DFT results

[r2SCAN on r2SCAN+rVV10 geometries] clean TiN(100) slab, C atom (in C3H8N; bonded to 3 H and C) of the adsorbed product of the step Hf(NEtMe)4 → Hf(NEtMe)3* + NEtMe*, coverage 0.86 per nm² (remark: the product may have lower forms): Bader effective charge of carbon in the ground state = 0.09 e